Computed values

Crystal & Symmetry & Method & Remark & Formation energy [eV atom⁻¹] \\
\hline
cubic strontium nickel tungstate & - & r2SCAN & - & -2.65 \\
NiSc$_3$Si$_3$ & C2/m & PBE & - & -0.86 \\
CrVCN & Cm & MACE-MPA-0 (machine-learned potential) & not the ground state & -0.49 \\
MoWO6 & P4mm & r2SCAN & - & -2.19 \\
PbSnHfZrO6 & F-43m & vdW-DF2 & doubtful: it includes the strain energy of another functional's geometry & -2.74 \\
1T-HfSe2 & P-3m1 & PET-MAD-S 1.6 (machine-learned potential) & doubtful: it includes the strain energy of another functional's geometry & -1.53 \\
InMn$_2$NaTe$_4$ & I-42m & PBEsol & doubtful: it includes the strain energy of another functional's geometry & -0.21 \\
In3PNSb & Imm2 & PBE+D4 & - & 0.09 \\
Ge$_2$YGaTe$_5$ & R3m & rev-vdW-DF2 & - & -0.46 \\
SnFe$_2$ & Cmmm & BLYP & doubtful: it includes the strain energy of another functional's geometry & 0.52 \\
WPO4 & I41/a & PBEsol & - & -1.41 \\
LuAlO3 & R-3c & r2SCAN & - & -3.56 \\
BiAsSe$_2$ & P3m1 & PBE+D3 & doubtful: it includes the strain energy of another functional's geometry & -0.19 \\
ordered AlP$_{0.5}$Sb$_{0.5}$ & R3m & PET-MAD-S 1.6 (machine-learned potential) & - & -0.40 \\
MgCdBaTeO$_6$ & F-43m & PBE & - & -1.72 \\
ordered In$_{0.5}$Ga$_{0.25}$Al$_{0.25}$N & I-4 & PBE & - & -0.36 \\
SbTaC$_2$ & R3m & PBE+D3(BJ) & - & 0.61 \\
TaTiSi$_4$ & F222 & PET-OMat-S (machine-learned potential) & - & -0.52 \\
CdCoO$_3$ & C2/c & PBE & - & -0.92 \\
NiFeAs$_8$ & C2/c & PBE & - & -0.10 \\
NiCo$_2$Fe$_3$ & P4/mmm & PBEsol & - & 0.01 \\
orthorhombic LGSe & - & r2SCAN & - & -1.07 \\
LaNaSeTe & R3m & PET-MAD-S 1.6 (machine-learned potential) & - & -1.86 \\
Er2Co3Ge5 & C2/c & PBE & - & -0.57 \\